First-principles data

r2SCAN meta-GGA gives Lu2AgCuSe4 in P2/m a mass per unit volume of 7.65 g/cm3, an energy above the convex hull of competing phases of 11 meV atom⁻¹ and a cohesive energy of the solid of 4.55 eV/atom.
r2SCAN+rVV10 gives (H3O)Ca(HSO4)3 in R3c a mass per unit volume of 2.24 g/cm3, an energy above the convex hull of competing phases of 25 meV atom⁻¹ and a cohesive energy of the solid of 4.24 eV/atom.
DFT (PBE) predicts that NdRe2B2 in Fddd has a mass per unit volume of 11.49 g/cm3 and an electronic DOS g(EF) of 0.59 per eV per atom.
r2SCAN+rVV10 gives Zr2BI2 in P-3m1 a mass per unit volume of 6.17 g/cm3, an energy above the convex hull of competing phases of -7 meV atom⁻¹, a cohesive energy of the solid of 5.23 eV/atom and an electronic DOS g(EF) of 0.28 per eV per atom.
r2SCAN+U predicts that Li2Cr3SbO8 in P4_332 has a mass per unit volume of 4.71 g/cm3 and an energy above the convex hull of competing phases of 5 meV atom⁻¹.
r2SCAN meta-GGA predicts that Pb2CdF6 in P-62m has a mass per unit volume of 8.42 g/cm3, an energy above the convex hull of competing phases of 27 meV atom⁻¹ and a cohesive energy of the solid of 3.84 eV/atom.
r2SCAN meta-GGA gives γ-CsPbI3 in Pnma a mass per unit volume of 5.14 g/cm3, an energy above the convex hull of competing phases of -20 meV atom⁻¹ and a cohesive energy of the solid of 2.66 eV/atom.
r2SCAN+rVV10 predicts that Ti2N2ICl in P2/c has a mass per unit volume of 4.05 g/cm3, an energy above the convex hull of competing phases of -7 meV atom⁻¹ and a cohesive energy of the solid of 5.34 eV/atom.
r2SCAN meta-GGA gives HfTiNi2 in Fm-3m a mass per unit volume of 9.77 g/cm3, a cohesive energy of the solid of 5.43 eV/atom and an electronic DOS g(EF) of 1.06 per eV per atom.
r2SCAN+rVV10 predicts that Pb(OH)4 in Fdd2 has a mass per unit volume of 5.99 g/cm3, an energy above the convex hull of competing phases of 38 meV atom⁻¹ and a cohesive energy of the solid of 3.67 eV/atom.
r2SCAN meta-GGA gives NaV2O5 in Pmmn a mass per unit volume of 3.51 g/cm3, an energy above the convex hull of competing phases of -17 meV atom⁻¹ and a cohesive energy of the solid of 5.65 eV/atom. In the lab, NaV2O5 (α', Pmn21) shows a density of 3.42 g/cm³ (directly measured density).
DFT-LDA gives VRu4Be3 in Im-3m a mass per unit volume of 9.10 g/cm3 and an electronic DOS g(EF) of 0.67 per eV per atom.
r2SCAN+rVV10 gives CaAl2S4 in Pc a mass per unit volume of 2.26 g/cm3 and a cohesive energy of the solid of 4.71 eV/atom.
vdW-DF-cx predicts that TlAu3Se2 in P-3m1 has a mass per unit volume of 10.33 g/cm3 and an energy above the convex hull of competing phases of 92 meV atom⁻¹.
r2SCAN meta-GGA gives Co4Be3P in P1 a mass per unit volume of 6.55 g/cm3, an energy above the convex hull of competing phases of 170 meV atom⁻¹, a cohesive energy of the solid of 4.43 eV/atom and an electronic DOS g(EF) of 0.26 per eV per atom.
DFT (PBEsol) gives K2NbP2 in Ibam a mass per unit volume of 2.65 g/cm3 and an electronic DOS g(EF) of 0.26 per eV per atom.
DFT (PBE) gives antiperovskite Ca3PbN a mass per unit volume of 4.72 g/cm3, a cohesive energy of the solid of 3.54 eV/atom and an electronic DOS g(EF) of 0.86 per eV per atom.
r2SCAN+rVV10 gives CrI3 in R-3 a mass per unit volume of 5.27 g/cm3, an energy above the convex hull of competing phases of -200 meV atom⁻¹ and a cohesive energy of the solid of 2.67 eV/atom. In experiments on CrI3 (phase not stated), the density is 5.32 g/cm³ (298 K) and the cohesive energy is 2.39 eV per atom (heats of formation).
rev-vdW-DF2 predicts that Hg3AsSe4Cl in P6_3mc has a mass per unit volume of 6.98 g/cm3.
r2SCAN+rVV10 gives LuSF in P63/mmc a mass per unit volume of 6.81 g/cm3, an energy above the convex hull of competing phases of 33 meV atom⁻¹ and a cohesive energy of the solid of 6.10 eV/atom. In experiments on it, the density is 6.73 g/cm³ (hexagonal β, X-ray density).
r2SCAN meta-GGA gives Ba3Fe3O8 in P-3m1 a mass per unit volume of 5.63 g/cm3, a cohesive energy of the solid of 5.32 eV/atom and an electronic DOS g(EF) of 0.51 per eV per atom.
r2SCAN meta-GGA gives Lu7Ir2Te2 in Imm2 a mass per unit volume of 11.27 g/cm3, a cohesive energy of the solid of 5.47 eV/atom and an electronic DOS g(EF) of 0.48 per eV per atom.
DFT (PBE) predicts that hexagonal LaBr3 in P6_3/m has a mass per unit volume of 4.86 g/cm3, an energy above the convex hull of competing phases of -317 meV atom⁻¹ and a cohesive energy of the solid of 4.11 eV/atom. Experiment gives it a density of 5.1 g/cm³ and a cohesive energy of 4.32 eV per atom (heats of formation).
r2SCAN meta-GGA predicts that LiHfSn in P6_3/mmc has a mass per unit volume of 8.89 g/cm3, a cohesive energy of the solid of 4.13 eV/atom and an electronic DOS g(EF) of 0.27 per eV per atom.